First-principles data

When Rb2PO3F (space group Pnma) is calculated with r2SCAN, the Rb phonon band center is 81 cm-1, the P phonon band center is 623 cm-1, the O phonon band center is 459 cm-1 and the F phonon band center is 300 cm-1.
We ran r2SCAN on cubic TiMnIrGe (space group F-43m) and found that its Ti phonon band center is 271 cm-1, its Mn phonon band center is 235 cm-1, its Ir phonon band center is 139 cm-1 and its Ge phonon band center is 194 cm-1.
We ran r2SCAN+rVV10 on Ag3TaS4 (space group P-43m) and found that its Ag phonon band center is 83 cm-1, its Ta phonon band center is 151 cm-1 and its S phonon band center is 267 cm-1.
We ran r2SCAN on tetragonal La2SeSF2 (space group P4mm) and found that its La phonon band center is 119 cm-1, its Se phonon band center is 147 cm-1, its S phonon band center is 207 cm-1 and its F phonon band center is 241 cm-1.
When cubic Fe7Co (space group Im-3m) is calculated with r2SCAN, the Fe phonon band center is 225 cm-1 and the Co phonon band center is 223 cm-1.
We ran r2SCAN on tetragonal ErFe2B2 (space group I4/mmm) and found that its Er phonon band center is 130 cm-1, its Fe phonon band center is 259 cm-1 and its B phonon band center is 453 cm-1.
When triclinic Ag3(CO3)2 (space group P-1) is calculated with r2SCAN+rVV10, the Ag phonon band center is 110 cm-1, the C phonon band center is 968 cm-1 and the O phonon band center is 491 cm-1.
When BaAg4Te3 (space group P4/mmm) is calculated with r2SCAN+rVV10, the Ag phonon band center is 66 cm-1, the Ba phonon band center is 65 cm-1 and the Te phonon band center is 93 cm-1.
We ran r2SCAN+rVV10 on tetragonal AuAl5Te8 (space group P-42m) and found that its Au phonon band center is 53 cm-1, its Al phonon band center is 274 cm-1 and its Te phonon band center is 105 cm-1.
When Sc2VO5 (space group P1) is calculated with r2SCAN+U, the Sc phonon band center is 273 cm-1, the V phonon band center is 327 cm-1 and the O phonon band center is 441 cm-1.
We ran r2SCAN on rhombohedral La6NbO12 (space group R-3) and found that its phonon band center is 259 cm-1, its equivalent Debye temperature for the first phonon frequency moment is 496 K, its width of the largest phonon bandgap is 150 cm-1, its ZPE is 48.1 meV atom⁻¹ and its mass-specific isochoric heat capacity at 298 K is 0.364 J/g·K.
When tetragonal Y2VO4(AsO4) (space group I-4m2) is calculated with r2SCAN, the Y phonon band center is 187 cm-1, the V phonon band center is 434 cm-1, the As phonon band center is 339 cm-1 and the O phonon band center is 446 cm-1.
We ran r2SCAN+rVV10 on rhombohedral TiP2Se6 (space group R3) and found that its Ti phonon band center is 229 cm-1, its P phonon band center is 375 cm-1 and its Se phonon band center is 137 cm-1.
We ran r2SCAN on monoclinic CaGe4O9 (space group C2) and found that its Ca phonon band center is 177 cm-1, its Ge phonon band center is 294 cm-1 and its O phonon band center is 494 cm-1.
When monoclinic BaMg2Ga2N4 (space group Cm) is calculated with r2SCAN, the Ba phonon band center is 105 cm-1, the Mg phonon band center is 337 cm-1, the Ga phonon band center is 220 cm-1 and the N phonon band center is 482 cm-1.
We ran r2SCAN on K2Na2CeO4 (space group C2/m) and found that its K phonon band center is 139 cm-1, its Na phonon band center is 228 cm-1, its Ce phonon band center is 157 cm-1 and its O phonon band center is 319 cm-1.
When tetragonal Nb2FePtSn2 (space group I-42d) is calculated with r2SCAN, the Nb phonon band center is 187 cm-1, the Fe phonon band center is 241 cm-1, the Pt phonon band center is 134 cm-1 and the Sn phonon band center is 158 cm-1.
We ran r2SCAN+rVV10 on tetragonal MgAl2Se4 (space group I-42m) and found that its Mg phonon band center is 256 cm-1, its Al phonon band center is 310 cm-1 and its Se phonon band center is 145 cm-1.
We ran r2SCAN on double perovskite Sr2InReO6 and found that its Sr phonon band center is 129 cm-1, its In phonon band center is 184 cm-1, its Re phonon band center is 192 cm-1 and its O phonon band center is 383 cm-1.
We ran r2SCAN+rVV10 on rhombohedral cesium germanium tribromide and found that its Cs phonon band center is 39 cm-1, its Ge phonon band center is 134 cm-1 and its Br phonon band center is 80 cm-1.
We ran r2SCAN on Cs4Mg3H10 (space group Cmce) and found that its Cs phonon band center is 59 cm-1, its Mg phonon band center is 237 cm-1 and its H phonon band center is 816 cm-1.
When monoclinic RbSb2 (space group C2/m) is calculated with r2SCAN+rVV10, the Rb phonon band center is 63 cm-1 and the Sb phonon band center is 101 cm-1.
When triclinic PtSi3P2 (space group P1) is calculated with r2SCAN, the Pt phonon band center is 137 cm-1, the Si phonon band center is 350 cm-1 and the P phonon band center is 340 cm-1.
When orthorhombic LiSrSb (space group Pnma) is calculated with r2SCAN+rVV10, the Li phonon band center is 293 cm-1, the Sr phonon band center is 104 cm-1 and the Sb phonon band center is 97 cm-1.